DFT results

Ba6Zn6ZrS14 (space group I4/mcm, no. 140), for T = 600 K | r²SCAN+rVV10 | grain-interior phonon thermal conductivity parallel to a at 100 nm grain size 0.51 W/(m·K) | phonon thermal conductivity in the b direction inside one 100 nm grain 0.51 W/(m·K) | phonon thermal conductivity in the c direction inside one 100 nm grain 0.98 W/(m·K)
Eu2(CN2)Cl2 (space group C2/m, no. 12), for T = 600 K | r²SCAN | grain-interior phonon thermal conductivity parallel to a at 100 nm grain size 1.7 W/(m·K) | phonon thermal conductivity in the b direction inside one 100 nm grain 1.4 W/(m·K) | phonon thermal conductivity in the c direction inside one 100 nm grain 1.1 W/(m·K)
Mg3RuO6 (space group R-3), at 300 K | r²SCAN (remark: metallic, and in good metals electrons carry most of the heat; the lattice part leaves out scattering by electrons, so may be too high) | grain-interior phonon thermal conductivity parallel to a at 100 nm grain size 2.8 W/(m·K) | phonon thermal conductivity in the b direction inside one 100 nm grain 2.8 W/(m·K) | phonon thermal conductivity in the c direction inside one 100 nm grain 2.5 W/(m·K)
CaBi4Si3O13 (space group P63), at 300 K | r²SCAN | grain-interior phonon thermal conductivity parallel to a at 100 nm grain size 1.0 W/(m·K) | phonon thermal conductivity in the b direction inside one 100 nm grain 1.0 W/(m·K) | phonon thermal conductivity in the c direction inside one 100 nm grain 0.92 W/(m·K)